| crystal | space group | theory | bulk modulus B [GPa] |
|---|---|---|---|
| Ti₃Ir | Fm3̄m, #225 | HSE06 hybrid DFT | 190 |
| SrCuNiZn₂ | Cmcm, #63 | MACE-MPA-0 (machine-learned potential) | 57 |
| ZrCo₂P₂ | P3̄m1, #164 | MACE-MPA-0 (machine-learned potential) | 152 |
| CoGa₂ | P4/mmm, #123 | DFT (PBEsol) | 135 |